amorphous In-Ga-O with In:Ga = 3:1, In atom (neighbours O at 2.12, 2.13, 2.27 and 2.34 Å; H at 1.69 Å; nearest metal In at 3.23 Å; 1.69 Å from the defect) at interstitial H (charge -1; as H on metal; nearest metals In at 1.7 Å, Ga at 2.3 Å, In at 3.0 Å, Ga at 3.2 Å and Ga at 3.2 Å) by LAK on r2SCAN geometries (remark: such values missed their lab check, which had only other elements; a learned potential made the glass; the structure isn't a minimum in HSE06; usually not the lowest form at this charge; includes a lasting rearrangement of the glass) -> ¹¹⁵In quadrupolar coupling constant C_Q -526 MHz, quadrupole asymmetry parameter η 0.35
InGaZnO4 in the amorphous state, In atom (bonded to 5 O; 3.41 Å from the defect) at interstitial H (charge -1; as a hydroxyl; nearest metals Ga at 2.5 Å, In at 2.6 Å, Zn at 2.8 Å, Zn at 2.9 Å and In at 3.1 Å) by r2SCAN (remark: such values missed their lab check, which had only other elements; a learned potential made the glass; it may ionize in a larger cell; metals trap two of the electrons, and in HSE06 such forms are almost never as stable as charge +1; the sign means little, as η is near 1) -> ¹¹⁵In quadrupolar coupling constant C_Q -163 MHz, quadrupole asymmetry parameter η 0.90